Simulation summary

Calculations on an AlHg2AgS4(100) slab (space group I-42m, no. 121) (14.4 Å thick film) with vdW-DF3-opt1 yield an ionization potential (IP) of 6.4 eV.